DFT results

- CoNdO9PbSrTi2 (No. 46): the Bethe-Salpeter equation (on r2SCAN's bands) Bethe-Salpeter binding energy Eb of the first singlet exciton 0.675 eV, exciton singlet–triplet splitting 487.7 meV, energy spacing from the lowest singlet exciton (S1) to the first nondark one 548 meV